Calculated properties

| Compound | System | Theory | Remark | Vibrational frequency of P in the fixed host (lower of two modes across the path) [cm⁻¹] | Vibrational frequency of P in the fixed host (higher of two modes across the path) [cm⁻¹] |
|---|---|---|---|---|---|
| the transition state for diffusion of P into the Nb(110) surface | 1.6 P atoms/nm², between its most stable site on the surface and that 2.15 to 4.3 Å deep | rev-vdW-DF2 | - | 398 | 517 |
| P in-diffusion saddle point for the mixed Al–Sc termination of Al3Sc(111) | 1.1 P atoms per nm², between the lowest-energy surface and subsurface (depth ≤ 2.15 Å) sites | rev-vdW-DF2 | the saddle leads to a state with a displaced host atom | 230 | 286 |